{"formula": "amorphous InGaZnO4 quenched at 3 K/ps", "case": "O atom (neighbours In at 2.06 Å (which has 6 O), In at 2.07 Å (5 O), In at 2.09 Å (5 O)), defect-free quenched configuration #2, spectral broadening 1 eV, measured ZnO peak used as the energy calibration standard", "xc": "r2SCAN with half a core hole", "remark": "not checked against measurements; a learned potential made the glass", "X-ray absorption cross-section σ at O K-edge peak 1 of 5 [Mb]": 0.67, "σ_abs at O K-edge peak 2 of 5 [Mb]": 1.01, "peak absorption cross section σ_peak at the oxygen K edge (3rd peak out of 5) [Mb]": 1.03, "O K-edge NEXAFS peak height (absolute cross section, 4th of 5 peaks) [Mb]": 0.61, "O K-edge NEXAFS peak height (absolute cross section, 5th of 5 peaks) [Mb]": 0.43}
{"formula": "Ga2O3 in the amorphous state", "case": "O atom (of a hydroxyl; neighbours Ga at 1.86 Å (which has 5 O), Ga at 1.95 Å (5 O); H at 0.970 Å; 0.97 Å from the defect) at interstitial H (charge +1; as a hydroxyl; nearest metals Ga at 2.3 Å, Ga at 2.3 Å, Ga at 2.8 Å, Ga at 2.8 Å and Ga at 3.2 Å), spectral broadening 1 eV, measured ZnO peak used as the energy calibration standard", "xc": "LAK with a full core hole on r2SCAN geometries", "remark": "not checked against measurements; a learned potential made the glass", "X-ray absorption cross-section σ at O K-edge peak 1 of 2 [Mb]": 1.51, "σ_abs at O K-edge peak 2 of 2 [Mb]": 1.19}
{"formula": "amorphous phase of In-Ga-Zn-O with 3:1:1 cation stoichiometry", "case": "O atom (neighbours Zn at 2.00 Å (which has 4 O), In at 2.10 Å (5 O), In at 2.16 Å (6 O), In at 2.53 Å (6 O)), defect-free quenched configuration #4, spectral broadening 1 eV, measured ZnO peak used as the energy calibration standard", "xc": "LAK with a full core hole on r2SCAN geometries", "remark": "not checked against measurements; a learned potential made the glass", "X-ray absorption cross-section σ at O K-edge peak 1 of 3 [Mb]": 1.21, "σ_abs at O K-edge peak 2 of 3 [Mb]": 0.78, "peak absorption cross section σ_peak at the oxygen K edge (3rd peak out of 3) [Mb]": 0.47}